{"formula": "FePO4", "sg": "Cmcm", "xc": "r²SCAN+U", "capacity on filling it with Li [mAh/g]": 170, "mean voltage of filling it with Li [V]": 3.30}
{"formula": "AsGd₂O₈V", "sg": "I4̄m2, tetragonal", "xc": "DFT (r2SCAN)", "capacity on filling it with Li [mAh/g]": 47, "mean voltage of filling it with Li [V]": 1.06, "largest strain on filling it with Li [%]": 1.5}
{"formula": "BePr₂Sb₄", "sg": "P4̄m2, tetragonal", "xc": "derived from the filling of voids (a learned potential's choice of filling)", "capacity on filling it with Li [mAh/g]": 34}
{"formula": "SrMnIrO6", "sg": "P312", "case": "element: Li", "xc": "derived from the filling of voids (a learned potential's choice of filling)", "capacity on filling it with Li [mAh/g]": 61}
{"formula": "As₂CrO₇", "sg": "P2₁/c, monoclinic", "xc": "r²SCAN+U", "capacity on filling it with Li [mAh/g]": 84, "mean voltage of filling it with Li [V]": 4.58}
{"formula": "BiF₆Fe", "sg": "R3̄, rhombohedral", "xc": "r²SCAN+U", "capacity on filling it with Li [mAh/g]": 69, "mean voltage of filling it with Li [V]": 3.26}
{"formula": "F₆FeMg", "sg": "C2/c, monoclinic", "xc": "r²SCAN+U", "capacity on filling it with Li [mAh/g]": 68, "mean voltage of filling it with Li [V]": 6.56}
{"formula": "cupric dichromate", "sg": "Cmcm, orthorhombic", "xc": "r²SCAN+U", "capacity on filling it with Li [mAh/g]": 94, "mean voltage of filling it with Li [V]": 3.71}